- amorphous InGaZnO4 generated with a cooling rate of 270 K/ps, O atom (bonded to 1 In and 3 Zn; 3.60 Å from the defect) at interstitial H (charge -1; as H on metal; nearest metals Zn at 1.6 Å, Ga at 2.4 Å, Ga at 2.6 Å, Zn at 3.3 Å and Zn at 3.4 Å): DFT-r2SCAN (remark: such values missed their lab check; a learned potential made the glass; usually not the lowest form at this charge; includes a lasting rearrangement of the glass) ¹⁷O quadrupolar coupling constant C_Q 2.00 MHz, quadrupolar asymmetry 0.82
- clean RuAl(110) slab, Zr atom (bonded to 3 N and 5 C) of intact adsorbed ZrCp(NMe2)3, areal coverage of 1.00 per square nanometer: r2SCAN ΔSCF on r2SCAN+rVV10 geometries (remark: not checked against measurements; less sure for a transition metal in a compound) core-level Zr 3d5/2 binding-energy shift (relative to Zr bonded to 3 N and 5 C in gaseous ZrCp(NMe2)3, after adding the adsorbate-free surface's work function) -0.35 eV, initial-state part of the Zr 3d5/2 shift (relative to Zr bonded to 3 N and 5 C in gaseous ZrCp(NMe2)3, after adding the adsorbate-free surface's work function) 2.15 eV, final-state (screening) part of the Zr 3d5/2 shift (relative to Zr bonded to 3 N and 5 C in gaseous ZrCp(NMe2)3, after adding the adsorbate-free surface's work function) -2.50 eV
- dissociation of adsorbed SiI3OC(CH3)(CHC(CH3)(O)) into adsorbed acetylacetonate (acac) and adsorbed SiI3 on the Ni/Si-terminated (111) surface of NiSi, acac: acetylacetonate: rev-vdW-DF2 (remark: not checked against measurements; a lower, chelated state may have been missed) reaction energy with each species adsorbed separately -1.19 eV
- cubic CoSi2 (space group Fm-3m), neutral Co vacancy defect: DFT-r2SCAN (remark: not checked against measurements) E_f (bulk Co reference) 2.06 eV
- Ag adatom on free-standing tetravacancy graphene (missing one C and its 3 nearest neighbours), adsorption site, 68-atom periodic sheet: r2SCAN+rVV10 Φ (atom side) 4.43 eV
- amorphous In-Ga-Zn oxide (In:Ga:Zn = 2:1:1), O atom (neighbours In at 2.06 Å (which has 5 O), In at 2.13 Å (4 O), In at 2.25 Å (6 O), In at 2.38 Å (5 O); 2.56 Å from the defect) at interstitial H (charge -1; as H on metal; nearest metals In at 1.9 Å, In at 2.0 Å, Ga at 3.2 Å, Ga at 3.3 Å and In at 3.3 Å): LAK ΔSCF on r2SCAN geometries (remark: not checked against measurements; a learned potential made the glass; usually not the lowest form at this charge; without the cell's charged background, about 0.2 eV higher per unit of positive charge) EB(O 1s) − ⟨EB(O 1s, defect-free film)⟩ -0.08 eV
- SiI3OC(CH3)(CHC(CH3)(O))(a) → SiI2OC(CH3)(CHC(CH3)(O))(a) + I(a) on NiSi2 (111) with Si termination: harmonic transition-state theory on r2SCAN+rVV10//rev-vdW-DF2 (remark: the same calculation in rev-vdW-DF2 missed its lab check on barriers) log10 kb (s⁻¹ per site, unit coverages) at 300 °C -3.8, log10 of the reaction probability per incident gas molecule at 300 °C 0.0
- a-SiO2 surface covered with fluorine at 4.1 atoms/nm², inhibitor layer of aniline (bound by aniline + F* → C6H6N* + HF), lateral cell area: 1.45 nm²: r2SCAN+rVV10 (remark: this method missed its lab check on layers' densities and losses; one patch of a glass that a learned potential made; the slab has a lower form; this layer may not form) differential reaction energy per molecule between coverages of 0 and 0.7 nm⁻² 0.64 eV, differential reaction energy per molecule between coverages of 0.7 and 1.4 nm⁻² 0.37 eV, differential reaction energy per molecule between coverages of 1.4 and 2.1 nm⁻² 0.56 eV, differential reaction energy per molecule between coverages of 2.1 and 2.8 nm⁻² 0.57 eV
- clean (0001)-oriented α-Al2O3 surface, surface O atom (bonded to 2 Al, and to Mo of the adsorbate; 0.1 Å below the adsorbate-free surface's top heavy atom) beside the adsorbed product of the step MoF6 → MoF5* + F*, areal coverage of 0.73 per square nanometer: r2SCAN+rVV10 (remark: the product may have lower forms) shortest O–Al bond length 1.94 Å, maximum O–Al bond length 2.06 Å, O(surface)-Mo(adsorbate) bond distance 1.81 Å
- m-HfO2(-111) chlorinated to 9.2 Cl per nm², reaction Hf* + 4 Cl* + 2 H2(g) → Hf vacancy + HfH2Cl2(g) + 2 HCl(g) at a top Hf atom (originally bonded to 4 O and 3 Cl), lateral cell area of 1.31 nm²: RPBE//r2SCAN+rVV10 (remark: r2SCAN+rVV10 missed its lab check on which materials etch; includes the strain of a crowded layer; may include a rearrangement of the surface) net reaction energy per atom removed 1.38 eV
- Hf0.5Zr0.5O2:Ca (Pca2₁, 3.12% cation-site substitution, 1.56% of O sites vacant for charge balance), (001) film, εxx = εyy = -3%, single SQS cell (Zr16Hf15CaO63): r2SCAN+rVV10 (remark: not checked against measurements) direction-averaged clamped-strain static permittivity 21.4, static dielectric constant normal to the film at fixed strain 24.5, mean optical dielectric constant 4.86, low-frequency dielectric constant along [100], the long axis, at constant strain 18.3, ε22(0), electronic plus ionic, at fixed strain 21.3, static relative permittivity εr along the polar c-axis at constant strain 24.5
- Cl-covered Si(001)-2×1, reaction Ge2H6(g) + Cl* → GeH3* + GeH3Cl(g) (exchange with a surface group; the two bonds swap partners) at a surface Ge atom next to Ge, 2.36 nm² cell: transition-state theory on rev-vdW-DF2//r2SCAN+rVV10 (remark: not checked against measurements) log10 of the reaction rate per free site in s⁻¹ from the gas at 1 Torr and 400 °C -12.3, log10 of the reaction rate per free site in s⁻¹ from the gas at 1 Torr and 600 °C -9.1, log10 of the reaction rate per free site in s⁻¹ from the gas at 1 Torr and 800 °C -7.1, log10 of the reaction rate per free site in s⁻¹ from the gas at 1 Torr and 1000 °C -5.7, lg(k/s⁻¹), adsorbed state → TS, at 400 °C -3.3
- Mo thermal ALD on Mo(110) with Mo(C6H6)(CO)3 as the precursor and HCOOH as the co-reactant, doses: 10 Pa for 2 s then 100 Pa for 10 s, with 5 s purges: a mean-field microkinetic model on r2SCAN+rVV10//rev-vdW-DF2 (worse than guessing on published processes) (remark: this model missed its lab check; the model has no sink for the precursor's carbon, so any that stays limits growth; saturation is unsure, as dense layers rebuild the surface; no growth of Mo, with solid MoO2 favoured; that may be false, as this functional puts deposition too far uphill; the lack of growth may be false, as a ligand can't leave in the model) net areal density of Mo atoms added per cycle at 200 °C 0.00 atoms/nm²
- shorted metal-ferroelectric-metal structure of Pca2_1 Hf0.5Zr0.5O2(001) with Mo(110) as top and bottom electrodes, 8 cation planes thick, ordered alloy, bcc Mo strained to fit the film, abrupt single-domain model, polarization counted from cubic fluorite, with 1/2 O added and 1/2 H added for each outermost cation at its top interface, polarized away from the top interface, planes counted from the interface that the polarization points away from: r2SCAN+rVV10 (remark: not checked against measurements) mean Bader charge per cation in cation plane 7 2.66 e, mean Bader charge per cation in cation plane 8 2.27 e
- reaction Ti(CH3)2Cp2(g) + 7 AlH3(N(CH3)3)(g) → Al3Ti(s) + 2 AlCp(g) + 2 AlH2(CH3)(g) + 7 N(CH3)3(g) + 17/2 H2(g): rev-vdW-DF2 (remark: this method missed its lab check, putting depositions too far uphill) electronic energy of reaction 3.68 eV, ΔG at 200 °C with each gas at 1 bar -4.22 eV, ΔG at 300 °C with each gas at 1 bar -5.72 eV, ΔG at 400 °C with each gas at 1 bar -7.23 eV
- gas-phase dissociation Si2Me6⁺ → SiMe2(SiMe3)⁺ + CH3: ωB97M-V//ωB97X-D3(BJ) (remark: not checked against measurements) dissociation energy at 0 K 1.96 eV